Computed values

At the hybrid DFT (HSE06) level, orthorhombic Y4S3O4 (Amm2) (at 1.5 GPa) shows a volume of 17 Å3/atom. At the PET-OMat-S (machine-learned potential) level, trigonal Co6Pt2SiGe3 (P3m1) shows an elastic stiffness coefficient c44 of 38.45 GPa, a νH of 0.411, an isotropic aggregate VP of 4.258 km/s, a transverse sound velocity vt of the polycrystalline aggregate of 1.657 km/s and a Debye temperature from elastic wave velocities of 239.5 K.